Computed values

According to the learned potential PET-OMATPES, at its own relaxed structure and not DFT's, Ba3 Lu2 O9 U1 (P6₃/mmc) has a volume in a learned potential, at its own relaxed structure of 16.30 Å³ per atom, a formation energy in a learned potential, at its own relaxed structures of -3.538 eV per atom and an energy above rivals in a learned potential, at its own relaxed structures of 59 meV per atom.